Computed values

[rev-vdW-DF2] bond scission of adsorbed CCHCH(O)CHCC that gives CCHCH(O)CCC* and H* on ruthenium (10-11): stretched C-H bond length in the TS geometry (bond breaking) = 1.56 Å, TS imaginary mode frequency with a frozen slab (absolute value) = 896 cm⁻¹, total net Bader charge of the adsorbed species in the TS geometry = -1.82 e, zero-point energy correction to the forward activation energy = -0.18 eV